Simulation summary

We ran rev-vdW-DF2 on r2SCAN+rVV10 geometries on the reaction Si-O + HCl → Si-Cl + H-O of one molecule with one Si-O bond in a-SiO₂ (normal density, bond-switching model) (local geometry of one site selected for a low transition state: Si–O 1.62 Å, Si–O–Si 122°, 4 O nearest neighbours at the attacked Si, 2 Si at the leaving O) (remark: barely checked against measurements; the glass is a bond-switching model; probably about 0.2 eV too low, to judge by coupled cluster on molecules; the attacked bond doesn't fully break) and found that its saddle-point energy (isolated molecule + pristine glass taken as zero) is 0.54 eV and its activation energy relative to the molecule's lowest-energy state next to the bond is 0.53 eV.
When the reaction Si-H + NH3 → Si-NH2 + H2 of one molecule with one Si-H bond in hydrogenated amorphous silicon (a-Si:H) containing 10% hydrogen (H₁₂Si₁₀₈ supercell) (cleaving one typical 1.5 Å bond, attacked Si center with r_Si–H = 1.50 Å and r_Si–Si = 2.30/2.32/2.32 Å, leaving H coordinated by 1 Si) is calculated with r2SCAN+rVV10 (remark: barely checked against measurements; a learned potential made the glass; some cells of the glass have a lower form; probably about 0.2 eV too low, to judge by coupled cluster on molecules; the highest of 2 saddles), the saddle-point energy (isolated molecule + pristine glass taken as zero) is 1.05 eV.
When the reaction Se-Se + HBr → Se-Br + H-Se of one molecule with one Se-Se bond in amorphous-phase GeSe₂ (at one 2.41 Å bond picked for a low transition state, with the attacked Se bonded to 1 Ge and 1 Se, and the leaving Se to 1 Ge and 1 Se at an angle of 86° to the bond) is calculated with r2SCAN+rVV10 (remark: barely checked against measurements; a learned potential made the glass; probably about 0.2 eV too low, to judge by coupled cluster on molecules), the saddle-point energy (isolated molecule + pristine glass taken as zero) is 0.75 eV and the activation energy relative to the molecule's lowest-energy state next to the bond is 1.06 eV.
When the reaction In-O + H2 → In-H + H-O of one molecule with one In-O bond in amorphous-phase In₂O₃ (on average for 3 bonds taken as representative) is calculated with r2SCAN on r2SCAN+rVV10 geometries (remark: barely checked against measurements; a learned potential made the glass; probably about 0.2 eV too low, to judge by coupled cluster on molecules; the search is unsure in glasses with a metal; reducing the cations instead may be far more favourable), the saddle-point energy (isolated molecule + pristine glass taken as zero) is 1.88 eV.